First-principles data

PBEsol gives an intermetallic LuZr(010) slab in #8 (film 4.9 angstroms in thickness) a mean density of states in a window of roughly ±0.2 eV centred on EF of 1.576 states/eV per atom.
PW91 gives a L10 AuAg(101) slab in #123 (film 9.6 angstroms in thickness) a mean density of states in a window of roughly ±0.2 eV centred on EF of 0.302 states/eV per atom.
PBEsol predicts that a L12 NbCo3(111) slab (film 10.3 angstroms in thickness) has a mean density of states in a window of roughly ±0.2 eV centred on EF of 1.424 states/eV per atom.
PBEsol gives an intermetallic InPb(010) slab in #12 (film 3.4 angstroms in thickness) a mean density of states in a window of roughly ±0.2 eV centred on EF of 0.603 states/eV per atom.
PBE gives tetragonal PdF2 a mean density of states in a window of roughly ±0.2 eV centred on EF of 0.812 states/eV per atom.
PBEsol predicts that the (010) surface of NbW2Mo in Imm2 (9.1 Å film) has a mean density of states in a window of roughly ±0.2 eV centred on EF of 0.712 states/eV per atom.
LDA predicts that the (100) surface of SrSnP in P4/nmm (6.5 Å film) has a mean density of states in a window of roughly ±0.2 eV centred on EF of 0.243 states/eV per atom.
PBEsol predicts that an intermetallic MoRu(11-20) slab in #187 (film 5.5 angstroms in thickness) has a mean density of states in a window of roughly ±0.2 eV centred on EF of 1.142 states/eV per atom.
PBE gives the (100) surface of CoFe in Cmmm (9.7 Å film) a mean density of states in a window of roughly ±0.2 eV centred on EF of 1.108 states/eV per atom, a degree of spin polarisation around EF of -54.78 % and a highest spin moment of any atom of 2.853 μ_B.
PBE gives a film, in (110) orientation, of TaC (tantalum carbide) (≈9 Å thick, Ta → Hf substitution at the outermost Ta sites) a mean density of states in a window of roughly ±0.2 eV centred on EF of 0.368 states/eV per atom.
PBE gives intermetallic Ta3Ti in #65 a mean density of states in a window of roughly ±0.2 eV centred on EF of 1.667 states/eV per atom and an average Fermi velocity of 3.325 10⁵ m/s.
PBEsol gives an ordered Ni2Ge0.5Si0.5(010) slab in #31 (film 15.0 angstroms in thickness) a mean density of states in a window of roughly ±0.2 eV centred on EF of 0.580 states/eV per atom.
PBEsol predicts that a pyrite-type NiS2(001) slab in #205 (film 8.3 angstroms in thickness) has a mean density of states in a window of roughly ±0.2 eV centred on EF of 0.635 states/eV per atom.
When Co2MnGa (Fm-3m) is measured, the ordered moment is 3 μB (L21, for Mn). r2SCAN gives Heusler Co2MnGa in Fm-3m a mean density of states in a window of roughly ±0.2 eV centred on EF of 0.609 states/eV per atom, an average Fermi velocity of 2.297 10⁵ m/s, a degree of spin polarisation around EF of 25.69 % and a highest spin moment of any atom of 2.888 μ_B.
PBE predicts that a h-ZrRuP(10-10) slab (film 5.6 angstroms in thickness) has a mean density of states in a window of roughly ±0.2 eV centred on EF of 0.820 states/eV per atom.
PBE gives an intermetallic MnFeCo2(010) slab in #44 (film 8.0 angstroms in thickness) a mean density of states in a window of roughly ±0.2 eV centred on EF of 0.938 states/eV per atom, a degree of spin polarisation around EF of -23.75 % and a highest spin moment of any atom of 3.464 μ_B.
PBEsol gives Mg3RuC4 in Immm a mean density of states in a window of roughly ±0.2 eV centred on EF of 0.381 states/eV per atom.
PBEsol gives an intermetallic Ru2PtNi(110) slab in #47 (film 8.7 angstroms in thickness) a mean density of states in a window of roughly ±0.2 eV centred on EF of 1.565 states/eV per atom.
PBEsol predicts that the (010) face of TaWSi4 (tantalum tungsten silicide) in #65 (film 12.0 angstroms in thickness) has a mean density of states in a window of roughly ±0.2 eV centred on EF of 0.415 states/eV per atom.
PBEsol predicts that an ordered W0.5Mo0.5(010) slab in #74 (film 8.9 angstroms in thickness) has a mean density of states in a window of roughly ±0.2 eV centred on EF of 0.796 states/eV per atom.
r2SCAN predicts that a two-dimensional crystal of In2SbBi in #99 (number of layers: 2) (remark: doubtful) has a mean density of states in a window of roughly ±0.2 eV centred on EF of 0.240 states/eV per atom.
r2SCAN predicts that a film, in (001) orientation, of intermetallic TiCu (≈12 Å thick, Ti → Ni substitution at the outermost Ti sites) (remark: doubtful) has a mean density of states in a window of roughly ±0.2 eV centred on EF of 0.621 states/eV per atom.
PBEsol predicts that a CuAu-type NaBi(110) slab (film 9.6 angstroms in thickness) (remark: doubtful) has a mean density of states in a window of roughly ±0.2 eV centred on EF of 0.353 states/eV per atom.
PBE gives the (110) surface of LuReNiAl in F-43m (6.7 Å film) a mean density of states in a window of roughly ±0.2 eV centred on EF of 1.014 states/eV per atom.